{"formula": "Ti4Cu3", "sg": "#191", "xc": "r2SCAN", "DOS near E_F (about ±0.4 eV) [states/eV per atom]": 1.199, "isotropic shear modulus μ (Hill approximation) [GPa]": 52.00, "VRH-averaged elastic modulus E [GPa]": 138.5, "elastic tensor component C11 [GPa]": 207.4, "elastic tensor component C12 [GPa]": 115.6, "elastic tensor component C13 [GPa]": 95.33}
{"formula": "Sr2PdAg3Sb4", "sg": "#115", "case": "Ni at the Ag position (5-fold site), Ni doping level: 16.7%", "xc": "HSE06", "DOS near E_F (about ±0.4 eV) [states/eV per atom]": 0.323}
{"formula": "TaWS2Te2", "sg": "P-6m2", "case": "P substituting for Te, 1 in 8", "xc": "rVV10", "DOS near E_F (about ±0.4 eV) [states/eV per atom]": 0.585}
{"formula": "α-TiPd", "case": "Au at the Pd position, 1 out of 16", "xc": "BEEF-vdW", "DOS near E_F (about ±0.4 eV) [states/eV per atom]": 1.308}
{"formula": "Zr6TiBi2", "sg": "P-62m", "case": "Hf substituting for Zr (14-fold site), 16.7% Hf", "xc": "AM05", "DOS near E_F (about ±0.4 eV) [states/eV per atom]": 0.795}
{"formula": "Ta2Co", "sg": "#140", "case": "Li at the Co position, 1 out of 8", "xc": "r2SCAN", "DOS near E_F (about ±0.4 eV) [states/eV per atom]": 0.900}
{"formula": "MnCrPt6", "sg": "#123", "xc": "PBEsol", "DOS near E_F (about ±0.4 eV) [states/eV per atom]": 1.012, "spin polarization around the Fermi energy [%]": 52.04, "maximum atom-resolved spin moment [μB]": 3.696, "orbital magnetic moment of the most magnetic element [μB]": 0.048, "mixing energy relative to MnPt3 and CrPt3 in the Pm-3m structure [meV/atom]": 6.220}
{"formula": "La2AlSi", "sg": "#26", "case": "neutral missing La atom (15-fold site), 32-atom supercell", "xc": "HSE06", "DOS near E_F (about ±0.4 eV) [states/eV per atom]": 0.678}
{"formula": "Ta3W3C2N4", "sg": "P3m1", "xc": "HSE06", "DOS near E_F (about ±0.4 eV) [states/eV per atom]": 0.129}
{"formula": "B2 CoGa", "sg": "Pm-3m", "case": "Na substituting for Ga, 1 in 16", "xc": "r2SCAN", "DOS near E_F (about ±0.4 eV) [states/eV per atom]": 0.444}
{"formula": "HfTi3C2N2", "sg": "#166", "case": "neutral O interstitial defect, 32-atom supercell", "xc": "HSE06", "DOS near E_F (about ±0.4 eV) [states/eV per atom]": 0.241}
{"formula": "In5Sn3", "sg": "#123", "case": "Pb at the Sn position (site 1 of 2), Pb doping level: 16.7%", "xc": "LDA", "DOS near E_F (about ±0.4 eV) [states/eV per atom]": 0.490}